InP, (001) film, about 14 Å thick, with Ga for the outermost In
functional: DFT-PBE
work function: 5.0 eV

MnCo (Pm-3m), (110) surface, 9.9 Å film
functional: optB86b-vdW
work function: 4.9 eV

Mn2As, (100) film, about 7 Å thick, with Fe for the outermost Mn
functional: DFT-PBEsol
work function: 4.3 eV

PtPd$_3$Ni$_2$Si$_3$ (#38), (010) surface, 10.6 Å film
functional: DFT-PBEsol
work function: 4.8 eV